Computed values

one-shot HSE06 on r²SCAN+rVV10 orbitals and geometries predicts that a slab model of the orthorhombic Pca21 ZrO2 (001) surface (free-standing, 6 cation layers) (P ∥ c, F⁻(ads) on the P+ face and H⁺(ads) on the P− face, 1 of each per 27 Å² cell) (remark: this method missed its lab check; sensitive to the arrangement of H; the k-mesh can miss a band edge) has an ionisation energy (from the bulk band edge, polarization's positive face) of 7.34 eV and an ionisation energy (from the bulk band edge, polarization's negative face) of 7.56 eV.

r²SCAN+rVV10 gives a free-standing (010) film of 6 cation layers cut from polar orthorhombic (Pca21) Hf0.5Zr0.5O2 (polar axis c, Hf and Zr in alternate planes, with 1 × (O replaced by 2 F) on each face per 27 Å² cell) (remark: not checked against measurements; the k-mesh can miss a band edge) an ionisation energy (mean of both faces) of 8.95 eV, an electron affinity (mean of both faces) of 4.34 eV and a calculated band gap (counting any surface states) of 4.61 eV.

r²SCAN+rVV10 predicts that a substrate-free HfO2 film 6 cation layers thick, cut parallel to the (100) plane of the monoclinic P21/c crystal (clean film held at -1.5% biaxial lattice strain) (remark: the same calculation in HSE06 missed its lab check; the k-mesh can miss a band edge) has an ionisation energy (from the bulk band edge, mean of both faces) of 7.88 eV.